1. AlN(0001) with 75% F coverage relative to the top-layer Al sites, surface F atom (bonded to Al, and to Al of the adsorbate; 0.1 Å below the adsorbate-free surface's top heavy atom) beside intact adsorbed AlMe2Cl, areal coverage of 1.00 per square nanometer: PBEsol ΔSCF on r2SCAN+rVV10 geometries (remark: its lab check passed, but had no case like this; the slab has an unscreened polarization field; the slab's own field lowers the top's lines by roughly 0.55 eV against the substrate's; at best metastable, as a reacted form is lower; a bond of the surface opens) core-level F 1s binding energy (from the vacuum level of the adsorbate-free surface, calibrated to one measured line) 693.42 eV
2. Si(100)-(2×1), with one OH and one H on each dimer, and every OH on the same side of the row, F atom (bonded to Si; one of 2 alike) of intact adsorbed SiF2, coverage 0.85 per nm²: HSE06 ΔSCF on r2SCAN+rVV10 geometries (remark: its lab check passed, but had no case like this; the surface is metastable, as it has a lower form; at best metastable, as a reacted form is lower) core-level F 1s binding energy (from the vacuum level of the adsorbate-free surface, calibrated to one measured line) 689.74 eV